Within PBE0, rock salt MnO (Fm$\bar{3}$m, no. 225) is found to have a magnetic moment of 0.00 μB/atom.
Cs$_{2}$TeI$_{6}$ (Fm$\bar{3}$m, no. 225) was studied in r2SCAN+rVV10, where its density equals 4.81 g/cm³, its energy above competing phases equals -81 meV/atom and its cohesive energy equals 2.37 eV/atom. Experimentally, it has a density of 4.7 g/cm³ (cubic).
Within DFT (r2SCAN), RuP4H4 (C2/m) is found to have a formation energy of -0.21 eV/atom.
NH4PCl4 (C2/m) was studied in DFT (r2SCAN), where its formation energy equals -0.68 eV/atom.
Within DFT-PBE, K$_{3}$LuCl$_{6}$ (R$\bar{3}$, no. 148) is found to have a density of 2.41 g/cm³, an energy above competing phases of 11 meV/atom and a cohesive energy of 3.69 eV/atom.
LiScCo$_{2}$Ga$_{2}$ (Cmc2$_{1}$, no. 36) was studied in DFT-PBEsol (remark: the magnetic order is undecided), where its magnetic moment equals 0.22 μB/atom.
Li$_{2}$MoO$_{4}$ (P2$_{1}$, no. 4) was studied in DFT-PBE, where its density equals 2.14 g/cm³, its energy above competing phases equals 37 meV/atom and its cohesive energy equals 5.32 eV/atom. Measurements on Li2MoO4 (R-3) find a density of 3.03 g/cm³ (single crystal).
Within r2SCAN+rVV10, Cs$_{4}$BeP$_{2}$ (R$\bar{3}$m, no. 166) is found to have a volume of 39.6 Å³/atom.